DFT results

Ba2SmMgN3 in No. 156 by r2SCAN -> average volume per atom 20.6 A^3/atom
MgVSe2 in R-3m by r2SCAN -> calculated smallest direct band-gap energy Eg,dir 1.67 eV
copper zirconate in No. 11 by r2SCAN -> largest site-resolved magnetic moment 0.57 Bohr magnetons, μ0M 0.00 T
Nb2Cr4C3 in P4/nmm by r2SCAN -> energy relative to competing phases 63 meV atom⁻¹, cohesive energy of the solid 5.74 eV atom⁻¹, density of states at the Fermi energy 0.20 per eV per atom
BiNiO2F in Cc by HSE06 -> calculated smallest direct band-gap energy Eg,dir 3.66 eV
BiPtO4 in No. 33 by r2SCAN+rVV10 -> magnetization M 0.00 μB per atom
KTiF4 in No. 62 by r2SCAN+U -> magnetization M 0.00 μB per atom
ErNi2ScO5 in No. 14 by r2SCAN+U -> density ρ 7.09 g/cc, energy relative to competing phases 35 meV atom⁻¹